First-principles data

| Crystal | Symmetry | Case | Functional | Remark | Surface energy γ [J m⁻²] |
|---|---|---|---|---|---|
| Sr2ZnNBi(010) surface | P21/m, #11 | d_slab = 6.3 Å | HSE06 | - | 0.71 |
| ordered InP0.5Sb0.5(010) surface | P21/m, #11 | d_slab = 11.0 Å | PBEsol | - | 0.47 |
| InTiF5(010) surface | Imm2, #44 | d_slab = 13.4 Å | HSE06 | doubtful: it includes the strain energy of another functional's geometry | 0.08 |
| NiCu | I41/amd | (001) surface, 5.2 Å film | r2SCAN | - | 2.12 |
| RuRh4Al5 | P4/mmm | (110) surface, 6.3 Å film | r2SCAN | - | 2.23 |
| Ca2Cu2Ga(010) surface | C2/c, #15 | d_slab = 5.6 Å | HSE06 | doubtful: it includes the strain energy of another functional's geometry | 0.82 |
| In5NP2As2(010) surface | Cm, #8 | d_slab = 8.2 Å | r²SCAN+rVV10+SOC | doubtful: it includes the strain energy of another functional's geometry | 0.74 |
| TlInSe(100) surface | C2/m, #12 | d_slab = 5.4 Å | LDA | doubtful: it includes the strain energy of another functional's geometry | 0.33 |
| Rb2VSe5(001) surface | C2, #5 | d_slab = 4.9 Å | r²SCAN+rVV10 | not the ground state; doubtful: it includes the strain energy of another functional's geometry | 0.26 |
| Zr2N2O(100) surface | C2/m, #12 | d_slab = 15.6 Å | r2SCAN | - | 1.67 |
| LaTlSeTe | R3m | (11-20) surface, 6.7 Å film | HSE12s+SOC | doubtful: it includes the strain energy of another functional's geometry | 0.56 |
| Mg4La2PtCu | Amm2 | (010) surface, 6.5 Å film | HSE06 | doubtful: it includes the strain energy of another functional's geometry | 0.97 |
| CoPt2(110) surface | I4/mmm, #139 | d_slab = 7.6 Å | MEAM (force field) | - | 2.30 |
| CdCN2(10-10) surface | R-3m, #166 | d_slab = 4.1 Å | LDA | - | 1.08 |
| Zn3STe2(010) surface | Imm2, #44 | d_slab = 12.4 Å | WC | doubtful: it includes the strain energy of another functional's geometry | 0.37 |
| Zr2WGe2(100) surface | P4/mbm, #127 | d_slab = 13.6 Å | r²SCAN+SOC | - | 2.37 |
| La2NiZnO6 | R-3 | (11-20) surface, 11.0 Å film | LDA | doubtful: it includes the strain energy of another functional's geometry | 1.43 |
| B2 GdCu(110) surface | - | d_slab = 9.7 Å | HSE06 | doubtful: it includes the strain energy of another functional's geometry | 0.95 |
| YIrGe | Pnma | (110) surface, 7.2 Å film | HSE06 | doubtful: it includes the strain energy of another functional's geometry | 1.88 |
| Sc4InSnC2 | P-6m2 | (11-20) surface, 5.0 Å film | PBEsol | - | 1.62 |
| Pt5Cu(110) surface | C2/m, #12 | d_slab = 8.0 Å | PBEsol | - | 2.20 |
| NbNi2Al(110) surface | P4/mmm, #123 | d_slab = 9.8 Å | PBEsol | - | 2.21 |
| Pb2SnSeTe2(11-20) surface | P3m1, #156 | d_slab = 11.1 Å | HSE06 | - | 0.29 |
| AgTeF6(001) surface | Fm-3m, #225 | d_slab = 8.6 Å | r²SCAN+SOC | doubtful: it includes the strain energy of another functional's geometry | 0.15 |